Bi6GeTe10 (R-3m) / r2SCAN+rVV10 / mean on-site force constant Φii of Bi: 73 N/m / mean on-site force constant Φii of Ge: 34 N/m / mean on-site force constant Φii of Te: 68 N/m
Pd3In7 (No. 229) / r2SCAN / highest phonon frequency ω_max: 201 cm^-1 / average phonon frequency ⟨ω⟩: 108 cm^-1 / Debye temperature from the mean phonon frequency: 207 K / largest phonon band gap: 0 cm^-1 / E_ZPE: 20.1 meV atom⁻¹ / cV(298 K): 0.216 J/(g K)
InNbF6 (R-3) / r2SCAN / position of the strongest infrared absorption band: 558 cm^-1 / infrared intensity IIR of the strongest IR-active phonon: 1650 km/mol / total integrated IR intensity: 3291 km/mol / highest LO frequency of the IR-active modes: 694 cm^-1
AuAsSe (No. 29) / r2SCAN+rVV10 and r2SCAN / maximum thickness-shear electromechanical coupling coefficient k²: 0.4 % / largest effective e31 of a substrate-clamped film: 0.15 C/m2 / max. energy harvesting FoM: 0.12 GPa
Ba4VN4 (No. 2) / r2SCAN + spin-orbit coupling (remark: The undoped crystal's own electrons and holes change the coefficient by 10 μV/K or more up to 10¹⁹ per cm³ at 300 K, up to 10²⁰ at 600 K and up to 10²⁰ at 900 K, and the second set's often at heavier doping and lower temperature too. Those values, of which some even have their sign reversed, hang on the gap, and on giving electrons and holes the same relaxation time. r2SCAN usually makes a gap too narrow. HSE06 gives these bands a gap of 0.36 eV) / ratio of electrical conductivity to relaxation time at 300 K without doping: 0.17 ×10¹⁸ per Ω m s / ratio of electrical conductivity to relaxation time at 600 K without doping: 1.7 ×10¹⁸ per Ω m s / ratio of electrical conductivity to relaxation time at 900 K without doping: 4.3 ×10¹⁸ per Ω m s
LiBa2GaS4 (No. 11) / r2SCAN+rVV10 / Li rms displacement from equilibrium along a, ⟨u_a²⟩^(1/2), at 298 K: 0.123 Å / rms vibrational amplitude of Li in the b direction at 298 K: 0.136 Å / rms displacement of Li along c at 298 K: 0.141 Å / Ba rms displacement from equilibrium along a, ⟨u_a²⟩^(1/2), at 298 K: 0.103 Å / rms vibrational amplitude of Ba in the b direction at 298 K: 0.141 Å / rms displacement of Ba along c at 298 K: 0.090 Å
CeCoIn5 (No. 123) / r2SCAN / percent expansion of the a axis for 1% volume expansion: 0.37 / percentage lattice strain Δc/c at 1% volume dilatation: 0.26
ordered ZnTe0.5S0.5 (No. 8) / r2SCAN / lattice vibrational free energy at 50 K: 30 meV atom⁻¹ / lattice vibrational free energy at 100 K: 25 meV atom⁻¹ / lattice vibrational free energy at 200 K: 4 meV atom⁻¹ / lattice vibrational free energy at 298 K: -27 meV atom⁻¹ / lattice vibrational free energy at 600 K: -167 meV atom⁻¹ / lattice vibrational free energy at 1000 K: -412 meV atom⁻¹
BeSiAsP (No. 24) / r2SCAN / maximum thickness-shear electromechanical coupling coefficient k²: 0.4 % / largest effective e31 of a substrate-clamped film: 0.18 C/m2 / max. energy harvesting FoM: 0.4 GPa
MgGa2TeO6 (C2/c), at 600 K / r2SCAN / cubic anharmonic force as a percentage of the harmonic force at classical thermal displacements: 22 / percentage of the inverse lifetime of heat-carrying phonons due to four-phonon collisions: 9 / off-diagonal contribution to lattice thermal conductivity in percent: 16
Y2RhIrAl (No. 44) / r2SCAN / TCR at 300 K: 0.35 % per K / 77 K resistivity: 7.4 uOhm cm / 8 nm wire resistivity at 300 K along the best of three axes: 27 uOhm cm / current-weighted electron mean free path at 300 K: 5.4 nm / Drude relaxation time at 300 K: 9.7 fs / electronic heat conductivity λe at 300 K by the Wiedemann–Franz–Lorenz law: 18 W/(m·K)
PbFCl-type lanthanum fluorosulfide / r2SCAN / peak center of the strongest Raman line: 163 cm^-1 / percentage of the total Raman spectral area in the strongest line: 35 / scattering efficiency of the most intense Raman band: 110 ×10⁻⁹ per cm per sr / total Raman scattering efficiency: 320 ×10⁻⁹ per cm per sr / average electronic permittivity εel: 5.20
Sm4N2S3 (No. 12) / r2SCAN / high-frequency dielectric constant: 6.13 / ionic part of the relative permittivity: 9.18 / optical index n: 2.48 / optical anisotropy Δn: 0.081 / electronic zero-frequency reflectivity R(0): 0.180 / electronic polarisability: 30.9 Å³ per formula unit
Zn15Ga (No. 187) / r2SCAN / phonon energy at which the cumulative resistivity at 77 K reaches 50% of its total: 6.0 meV
CsAsOF4 (No. 14) / r2SCAN / electron Fröhlich coupling constant: 5.87 / average longitudinal optical (LO) phonon energy: 28 meV
CrP2S7 (No. 5) / r2SCAN+rVV10 / highest phonon frequency ω_max: 575 cm^-1 / average phonon frequency ⟨ω⟩: 262 cm^-1 / Debye temperature from the mean phonon frequency: 502 K / largest phonon band gap: 64 cm^-1 / E_ZPE: 48.7 meV atom⁻¹ / cV(298 K): 0.627 J/(g K)